4H-carborundum (P63mc, no. 186), Mg-S pair (Mg_Si–S_C), 4H polytype, charge +1, spin 1/2, on the quasi-cubic site of C and the quasi-cubic site of Si, about C1 symmetry, nucleus: C with 4 Si at 1.88 to 1.90 Å, 2.84 Å from the atom with the most spin
functional: DD-PBE0 on HSE06 geometries
A_iso(¹³C): 9.70 MHz
¹³C anisotropic hyperfine parameter b (A∥ = a + 2b): 10.3 MHz
site spin magnetisation (Voronoi-cell integration): 0.089 electrons